{"formula": "NiAl", "sg": "Pm-3m", "case": "randomly placed Cu atoms on Ni sites, 25.0 per 100 lattice sites, or 50% of the Ni sites, atoms at rest, averaged over directions", "xc": "LDA + Kubo-Greenwood on PBEsol geometries", "ρ_res [micro-ohm cm]": 6.7, "residual electrical resistivity normalized by defect concentration [μΩ cm per % of sites]": 0.27}
{"formula": "atomic Br adsorbed on Al-terminated Al3Ta(110) precovered with 9.3 C per nm²", "case": "1.4 nm² cell", "xc": "rev-vdW-DF2", "remark": "the surface itself rearranges; the layer has a lower arrangement that the search missed; the search may have missed a lower arrangement of the layer; may include a further rebuilding of the surface", "adsorption-induced work function change [eV]": 0.13, "top harmonic vibrational frequency of the adsorbed species [cm-1]": 160}
{"formula": "Ni (nickel)", "sg": "Fm-3m, cubic", "case": "ledge along [011] on the (100)-oriented surface, no reconstruction, monolayer-high, from the (5 -1 1) vicinal surface with 6.1 Å wide terraces", "xc": "GGA-PBEsol", "remark": "such dipoles came out smaller than the few measured ones", "step dipole per period along the edge (positive values lower the work function) [D]": 0.073}
{"formula": "interstitial-type H defect near the interface of a monoclinic ZrO2(001) layer on non-crystalline SiO2", "case": "0.7 Å from interface 1 in a-SiO2, bonded to 1 O for q = +1 and to 1 Si for q = -1", "xc": "HSE", "remark": "one site in one model; this method missed its lab check", "isotropic part of the 1H hyperfine tensor at the atom with the largest spin, charge state 0 [MHz]": 1403.8}
{"formula": "Rh(CH2CHCH2)(ads) → Rh(ads) + CH2CHCH2(ads) on Rh(100)", "xc": "RPBE//rev-vdW-DF2", "remark": "this method puts whole depositions too far uphill", "energy of reaction with all species adsorbed separately [eV]": -0.03}
{"formula": "stepped silicon (001)-(2×1) surface, rebonded SB edge structure, all other surface sites capped by H", "case": "reaction BH3(g) → BH2* + H* (dissociative adsorption) at two neighbouring rebonded atoms at a step's foot (bare Ge and bare Ge), 4.73 nm² slab cell", "xc": "HSE06-D3(BJ)//r2SCAN+rVV10", "remark": "r2SCAN+rVV10 missed its lab check on barriers; a higher saddle may lie on the way; the saddle covers only a later part of the step; the saddle covers only part of the step", "activation energy of the reverse reaction [eV]": 0.52}
{"formula": "(-111) facet of monoclinic HfO2 hydroxylated to 2.3 terminal and 2.3 bridging OH sites per nm²", "case": "band of the bend of CH bonded to two C and Ru (mixed with the C-C stretch of CH bonded to two C and Ru; the highest in wavenumber of 6 such; 2 modes per cell) at the reacting site after the step O-H* + RuCp2 → O-Ru(C5H5)* + CpH, lateral cell size 1.3 nm²", "xc": "GGA-PBEsol", "remark": "not checked against measurements; the product may have lower forms; rough, from few k-points", "absolute IR intensity A per cell (E ∥ surface, both directions summed) [km/mol]": 9.0}
{"formula": "reactant complex for gas-phase abstraction from InCl3 by GeH3 to give InCl2 and GeH3Cl", "case": "total electron spin 1/2", "xc": "r2SCAN-D4//ωB97X-D3(BJ)", "remark": "not checked against measurements", "relative enthalpy ΔH at 298 K (isolated reactants taken as zero) [kJ/mol]": -52.2}
{"formula": "amorphous oxide with a metal composition of In:Ga:Zn = 1:4:1", "case": "O atom (bonded to 1 In and 2 Ga; 2.87 Å from the defect) at an O vacancy (charge +2; the missing O was bonded to 3 Ga; nearest metals Ga at 2.4 Å, Ga at 2.8 Å, Ga at 2.9 Å, Ga at 3.2 Å and Ga at 3.3 Å)", "xc": "r²SCAN", "remark": "such values missed their lab check; a learned potential made the glass; includes a lasting rearrangement of the glass", "¹⁷O quadrupolar coupling constant C_Q [MHz]": 5.09, "quadrupolar asymmetry parameter ηQ": 0.68}
{"formula": "bare Ru(0001)", "case": "surface Ru atom (bonded to H and 9 Ru; level with the adsorbate-free surface's top heavy atom) beside intact adsorbed W(NtBu)2(NMe2)2, coverage 0.63 per nm²", "xc": "r2SCAN ΔSCF on r2SCAN+rVV10 geometries", "remark": "its lab check passed, but had no case like this; partly dissociated, with a bond stretched by over 18%; at best metastable, as a reacted form is lower", "Ru 3d5/2 binding energy (referenced to the Fermi level, calibrated to one measured line) [eV]": 279.64, "Ru 3d5/2 binding energy shift relative to the substrate peak [eV]": -0.36, "initial-state contribution to the Ru 3d5/2 core-level shift relative to the substrate peak [eV]": -0.29, "Ru 3d5/2 XPS shift due to final-state effects, measured from the substrate's own peak [eV]": -0.07}
{"formula": "SrO (strontium monoxide)", "sg": "Fm-3m, cubic", "case": "(111) cleavage, complementary Sr- and O-terminated surfaces, initial interplanar distance 1.49 Å at the cleavage plane", "xc": "r²SCAN", "rigid-body separation energy E_sep at a crack opening of 0.15 Å [J/m2]": 0.097, "rigid-body separation energy E_sep at a crack opening of 0.3 Å [J/m2]": 0.366, "rigid-body separation energy E_sep at a crack opening of 0.45 Å [J/m2]": 0.773, "rigid-body separation energy E_sep at a crack opening of 0.6 Å [J/m2]": 1.282, "rigid-body separation energy E_sep at a crack opening of 0.8 Å [J/m2]": 2.063, "rigid-body separation energy E_sep at a crack opening of 0.98 Å [J/m2]": 2.815}
{"formula": "Ge(111), with one H on each top Ge atom", "case": "ordered monolayer of the alkyne C12H5F17 (Ge-H* + R-C≡CH → Ge-CH=CHR*, R = 1H,1H,2H,2H-perfluorodecyl), 2.41 molecules per nm², 1 per cell", "xc": "BEEF-vdW on rev-vdW-DF2 geometries", "remark": "not checked against measurements", "ΔE_rxn per molecule (vs uncoated surface + gas, negative if favourable) [eV]": -2.46}
{"formula": "reaction Ir(hfac)(CO)2* → Ir(hfac)(CO)* + CO* on Ir(100)", "case": "hfac: hexafluoroacetylacetonate", "xc": "optB88-vdW//rev-vdW-DF2", "remark": "the same calculation in rev-vdW-DF2 missed its lab check; the barrier may be too low, as DFT didn't follow the whole path; it probably has a faster way to split", "activation energy from the adsorbed reactant [eV]": 0.13, "apparent activation energy relative to the gas-phase reactant [eV]": -3.35}
{"formula": "gaseous Pd(NH2)(hfac)", "case": "name: amido(hexafluoroacetylacetonato)palladium", "xc": "ωB97M-V//ωB97X-D3(BJ)", "remark": "not checked against measurements", "vertical ionisation energy (VIE) [eV]": 9.24, "adiabatic ionization energy (AIE) [eV]": 8.42, "electron affinity at the fixed neutral geometry [eV]": 1.81, "adiabatic electron affinity EA_ad [eV]": 2.50}
{"formula": "In2O3 (Ia-3) with Ti on 1.56% of the In sites (4.8×10²⁰ cm⁻³)", "case": "periodic array of neutral dopants, site beside 6 O, at the undoped r2SCAN lattice, site symmetry 2, no spin-orbit coupling", "xc": "TASK on r2SCAN geometries", "remark": "not checked against measurements; another form is close in energy, and other methods may prefer it", "Ti d second-lowest conduction-band level, mean energy relative to the valence band maximum [eV]": 5.79, "minimum energy of the second-lowest Ti d band within the conduction band, measured from the valence-band edge [eV]": 5.43, "top of the second-lowest Ti d sub-band lying in the conduction band relative to the valence band maximum [eV]": 6.00, "occupation of the second-lowest conduction-band Ti d level [%]": 0.0, "Ti character of the second-lowest Ti d resonance in the conduction band [%]": 39}
{"formula": "amorphous In-Ga-Zn oxide (In:Ga:Zn = 3:2:1)", "case": "Ga atom (neighbours O at 1.81, 1.82, 1.84 and 1.91 Å; nearest metal In at 2.98 Å), defect-free, quenched sample 8", "xc": "LAK ΔSCF on r2SCAN geometries", "remark": "not checked against measurements; a learned potential made the glass", "Ga 2p core-level binding energy shift relative to the Ga average in the defect-free film [eV]": 0.00}
{"formula": "surface reaction NH3(ads) → NH2(ads) + H(ads) on Al/Co-terminated CoAl(110) initially covered with Al(CH3) at 6.6 per nm²", "case": "simulation cell of 0.91 nm² in the surface plane", "xc": "rev-vdW-DF2", "remark": "the layer rearranges into a higher form than its reference, and a lower one may exist", "N-H bond length in the transition state (breaking bond) [Å]": 1.37, "ν‡ (magnitude of the imaginary frequency, fixed slab) [cm-1]": 1060, "net Bader charge on the adsorbate in the activated complex [e]": -0.37, "ZPE correction to the forward barrier [eV]": -0.17}
{"formula": "post-reaction complex for the gas-phase silyl transfer NbBr5 + Si2Cl6 → Nb(SiCl3)Br4 + SiBrCl3", "case": "total electron spin 0", "xc": "ωB97X-D3(BJ)", "Nb–Br distance (bond broken in the reaction) [Å]": 4.02, "Mayer bond order (MBO) of the Nb–Br bond cleaved during the reaction": 0.05, "length of the Si-Si bond cleaved in the reaction [Å]": 4.88, "Mayer index for the Si–Si bond that undergoes scission": 0.00, "r(Nb–Si) for the bond made in the reaction [Å]": 2.56, "Mayer bond order of the new Nb–Si bond made by the reaction": 0.91}
{"formula": "freestanding anatase (I41/amd) TiO2 (101) slab with 6 cation layers", "case": "p(2×1), clean surfaces, 2 substitutional Dy at Ti sites with 1 O vacancy per 39 Å² cell, dopants in the surface cation layer", "xc": "one-shot HSE06 on r2SCAN+rVV10 orbitals and geometries", "remark": "the same calculation in r2SCAN+rVV10 missed its lab check", "Dy segregation energy relative to the film centre, negative when favourable [eV per Dy]": -0.347}
{"formula": "AlN (aluminium nitride)", "case": "N monovacancy paired with a Li dopant on an Al site (V_N–Li_Al), charge +2, spin 1/2, about Cs symmetry, nucleus: N with 4 Al at 1.87 to 1.90 Å, 2.91 Å from the atom with the most spin", "xc": "HSE", "p-orbital spin population in the atom's PAW sphere [electrons]": 0.032}
{"formula": "NF3 on unpassivated Cu2O(111)", "case": "non-dissociative adsorption, θ = 0.81 nm⁻²", "xc": "rev-vdW-DF2//r2SCAN+rVV10", "remark": "not checked against measurements; at best metastable, as a reacted form is lower in r2SCAN+rVV10", "adsorbate binding energy Eb (more negative = stronger binding) [eV]": -0.46}
{"formula": "PH3 adsorbed on Co(0001), with a full layer of H in fcc hollows", "case": "coverage 1.19 per nm², intact", "xc": "r2SCAN+rVV10", "deformation energy of the substrate [eV]": 0.62, "deformation energy of the adsorbate [eV]": 0.05, "interaction energy between the distorted adsorbate and distorted surface [eV]": -1.00, "non-local dispersion part of the adsorption energy [eV]": -0.21, "adsorption ΔZPE [eV]": 0.10, "top harmonic vibrational wavenumber of the adsorbate [cm-1]": 2413}
{"formula": "single Ti adatom on bare CoSi2(111), ending in a Si-Co-Si trilayer", "xc": "RPBE", "remark": "the same calculation in r2SCAN+rVV10 missed its lab check on metal adatoms", "adatom adsorption energy, E_ads = E(slab+atom) − E(slab) − E(atom) [eV]": -6.009}
{"formula": "O vacancy decorated with 2 H atoms in the interfacial region of orthorhombic HfO2(100) on amorphous SiO2", "case": "d = 0.3 Å from interface 1, in the o-HfO2 region", "xc": "HSE", "remark": "one site in one model; not checked against measurements", "energy released on binding 2 free H atoms at constant charge 0 [eV]": 4.87, "binding energy (positive if bound) relative to 2 free H atoms (Fermi level at the CBM of orthorhombic HfO2) [eV]": 2.98}
{"formula": "aqueous Si–N bond cleavage in Si(NH2)3-NH2 (Si3N4 cluster model) by H2O with the assistance of HF", "case": "associative pathway, 3 additional explicit waters, etchant concentration 1 mol/L", "xc": "ωB97M-V/SMD//B3LYP-D4", "remark": "this method missed its lab check; another of the molecules may react from a side branch more easily; ωB97M-V's Si-N barriers are far below those from measured etch rates", "overall free-energy barrier ΔG‡ (25 °C, largest climb from the reactants or any earlier minimum) [kJ/mol]": 39.5, "log10 of the pseudo-first-order Eyring rate constant per bond in s⁻¹ at 25 °C and 1 mol/L etchant": 5.9}
{"formula": "homogeneous gas-phase protolytic reaction between GeH4 and CH3CH2OH producing GeH3OCH2CH3 and H2", "xc": "transition-state theory with Eckart tunneling on CCSD(T)//ωB97X-D3(BJ)", "remark": "the same calculation in ωB97M-V missed its lab check on rates; its basis overbinds saddles with such heavy atoms, so the barrier is probably too low", "log10 of the high-pressure-limit rate constant (cm³ molecule⁻¹ s⁻¹) at 100 °C": -38.2, "log10 of the high-pressure-limit rate constant (cm³ molecule⁻¹ s⁻¹) at 200 °C": -33.0, "log10 of the high-pressure-limit rate constant (cm³ molecule⁻¹ s⁻¹) at 300 °C": -29.5, "log10 of the high-pressure-limit rate constant (cm³ molecule⁻¹ s⁻¹) at 400 °C": -27.0}
{"formula": "alpha-Al2O3", "sg": "R-3c", "case": "S on O's site, charge +1, spin 1/2, about C2 symmetry, nucleus: Al with 5 O at 1.77 to 2.09 Å and 1 S at 2.28 Å, 2.28 Å from the atom with the most spin, mean of 2 alike", "xc": "r2SCAN on HSE06 geometries", "remark": "this charge is never the stable one; the isotropic part lacks core polarization", "²⁷Al Fermi contact coupling A_iso [MHz]": 0.18, "b(²⁷Al) = (A∥ − A_iso)/2 [MHz]": 2.53}
{"formula": "orthorhombic strontium bismuth tantalum oxide", "sg": "Cmc2_1, orthorhombic", "case": "Ce dopant on a Sr site (Ce_Sr)", "xc": "r2SCAN with HSE06 band edges", "remark": "not checked against measurements", "0–0 transition energy for hole capture starting from charge state +1 [eV]": 2.13, "structural relaxation energy after a defect of charge +1 captures a hole [eV]": 0.80, "average phonon energy for hole capture in charge state +1 [meV]": 58, "Huang–Rhys factor S (lower bound, hole capture, q = +1)": 13.6, "classical hole capture barrier from the configuration coordinate diagram (initial charge +1) [eV]": 0.56, "emission FWHM at 300 K for hole capture in charge state +1 [eV]": 0.56}
{"formula": "NiSi2 (nickel disilicide)", "sg": "Fm-3m, cubic", "case": "Pt diffusion via vacancies, Si sublattice, paired with V_Si, rich limits at the elemental references or the onset of spontaneous vacancy formation, other compounds not considered", "xc": "PBEsol on r2SCAN geometries", "remark": "the same calculation in r2SCAN missed its lab check; a lower, disordered structure isn't counted; may not be converged with the cell's size; an upper bound; diffusion in real samples may be far faster", "activation energy of diffusion with equilibrium vacancies, Ni-rich [eV]": 2.14, "activation energy of diffusion with equilibrium vacancies, Si-rich [eV]": 2.82}
{"formula": "clean NiO(100) slab", "case": "reaction NiCl2(PMe3)* + 2 H* (on O) → Ni vacancy holding 2 H + NiCl2(PMe3)(g) at a top Ni atom (originally bonded to 5 O), lateral cell area of 1.38 nm²", "xc": "HSE06-D3(BJ)//r2SCAN+rVV10", "remark": "not checked against measurements; a structure isn't fully relaxed; another spin state is close in energy", "energy required for desorption of the etch product [eV]": 3.44}
{"formula": "gas-phase dissociation MnCp(CO)(PF3)⁺ → Mn(CO)(PF3)⁺ + Cp", "xc": "ωB97M-V//ωB97X-D3(BJ)", "remark": "not checked against measurements; a ground state's spin is unsure", "dissociation energy D_0 [eV]": 3.45}
{"formula": "yttrium-doped tetragonal HfO2 (space group P42/nmc) with Y on 12.5% of its cation sites and compensating vacancies on 3.12% of its O sites", "case": "in-plane cell vectors of the polar phase's (001) plane scaled by 0% biaxial strain, own orientation of lowest energy, one special quasi-random Hf28Y4O62 cell", "xc": "HSE06 on r2SCAN+rVV10 geometries", "remark": "the same calculation in r2SCAN+rVV10 missed its lab check; the tetragonal cell is distorted, and is tetragonal only on average", "film energy relative to the polar orthorhombic phase (Pca2_1) film [meV per formula unit]": 6.8}